| compound | case | functional | remark | total in-plane IR intensity per cell (both components added) [km/mol] |
|---|---|---|---|---|
| amorphous InGaZnO4 with 6.9 OH per nm² | band of the bend of OH bonded to Hf and In (the lower in wavenumber of 2 such; one mode per cell) at the reacting site before the step O-H* + O-HfCl3* → (O)2HfCl2* + HCl (earlier: HfCl4 binds at O-H and loses Cl as HCl), 1.2 nm² cell | PBEsol | not checked against measurements; one small patch, and a learned potential made the glass; rough, from few k-points | 24 |
| α-cristobalite SiO₂(101) surface with 4.9 single silanol groups per nm² | band of the Si-O stretch of O bonded to Al and Si (mixed with the Al-O stretch of O bonded to Al and Si; one mode per cell) at the reacting site after the step O-SiMe3* + AlMe3 → O-AlMe2* + SiMe4 (earlier: SiMe3(NMe2) binds at O-H and loses NMe2 as HNMe2), in-plane cell area of 1.6 nm² | PBEsol | not checked against measurements; the product may have lower forms; rough, from few k-points | 210 |